## BaAg2 (space group P6/mmm), (11-20) surface, 7.2 Å film
DFT-r2SCAN results
density of states within about 0.2 eV of the Fermi level: 0.375 states/eV per atom

## ZrNi4P2 (space group P42/mnm), (001) surface, 7.1 Å film
DFT-r2SCAN results
density of states within about 0.2 eV of the Fermi level: 0.712 states/eV per atom

## Ga7Al3 (space group C2/m)
HSE12s results
computed band gap: 0.00 eV

## RuPtO4 (space group P21/c), (010) surface, 4.5 Å film
DFT-r2SCAN results
mean distance to the nearest neighbour: 1.866 Å
distance between the film's outermost nuclei: 4.335 Å
shortest distance between two atoms: 1.800 Å